| Compound | System | Theory | Remark | NQCC C_Q for ¹⁷O [MHz] | Asymmetry ηQ of the quadrupole coupling tensor |
|---|---|---|---|---|---|
| indium zinc oxide (amorphous, 1 In per 5 Zn) | O atom (bonded to 2 In and 2 Zn; 3.76 Å from the defect) at interstitial H (charge +1; as a hydroxyl; nearest metals Zn at 2.3 Å, Zn at 2.4 Å, Zn at 2.4 Å, Zn at 2.5 Å and Zn at 2.9 Å) | DFT-r2SCAN | such values missed their lab check; a learned potential made the glass; includes a lasting rearrangement of the glass | -2.52 | 0.37 |